the Ti$_2$NiAl$_3$(10$\bar{1}$0) surface (space group P6$_3$/mmc, no. 194) (film thickness 13.2 Å) was studied in r2SCAN meta-GGA (remark: doubtful), where its vacuum work function equals 4.04 eV.

The (100) surface of NbFeGe (space group Pnma) (12.5 Å film) was studied in r2SCAN meta-GGA, where its vacuum work function equals 4.94 eV.

Within r2SCAN meta-GGA, a (100)-oriented tetragonal Cu2 Ge2 Pr1 surface (space group #139) (4.1 Å thick film) is found to have a vacuum work function of 3.97 eV.

Within LDA+SOC, a film with its surfaces parallel to the (0001) planes of Ir$_4$Co (~11 Å thick ({111} of the parent cubic lattice), outermost Ir replaced by Ru) is found to have a vacuum work function of 5.45 eV.

the ScVSb(001) surface (space group Pnma, no. 62) (film thickness 12.6 Å) was studied in HISS, where its vacuum work function equals 3.57 eV.

Within HSE06 hybrid DFT, Br$_{\mathrm{Se}}$ (site 2 of 3) in a sheet of Hf$_2$PtSe$_3$Te$_3$ (substitution level 1/9) (remark: doubtful) is found to have a vacuum work function of 5.13 eV.

the Ni$_2$AuCu(110) surface (space group P4mm, no. 99) (film thickness 3.8 Å) was studied in WC, where its vacuum work function equals 4.90 eV.

the Ti$_5$Rh$_4$Pt(110) surface (space group P4/mmm, no. 123) (film thickness 8.2 Å) was studied in DFT-LDA, where its vacuum work function equals 4.10 eV.

The (110) surface of TiTa2Ru4Al (space group P4/mmm) (10.9 Å film) was studied in DFT (PBEsol), where its vacuum work function equals 4.63 eV.

the IrRhAl$_4$(010) surface (space group C2/m, no. 12) (film thickness 5.4 Å) was studied in r2SCAN meta-GGA, where its vacuum work function equals 4.75 eV.

Within DFT-LDA, the (10-10) surface of CoPt2Ni3 (space group P-3m1) (4.6 Å film) is found to have a vacuum work function of 5.16 eV.

The (0001) surface of Ag6Al (space group R-3) (4.7 Å film) was studied in HSE06 hybrid DFT, where its vacuum work function equals 4.36 eV.

Within HSE06 hybrid DFT, the CoNi$_5$Cu$_4$(110) surface (space group P4/mmm, no. 123) (film thickness 5.2 Å) (remark: doubtful: the cells may be in different spin or electronic states, so their differences needn't come from the stated change) is found to have a vacuum work function of 4.30 eV.

the TiNb$_2$Mo$_6$(001) surface (space group P$\bar{1}$, no. 2) (film thickness 15.1 Å) was studied in DFT-LDA, where its vacuum work function equals 3.83 eV.

The (100) surface of Ag2Zn2Sn (space group P4/mbm) (11.8 Å film) was studied in HSE06 hybrid DFT, where its vacuum work function equals 4.21 eV.

Within DFT (PBEsol), the Ta$_4$CoP(101) surface (space group P4/mcc, no. 124) (film thickness 3.8 Å) is found to have a vacuum work function of 4.16 eV.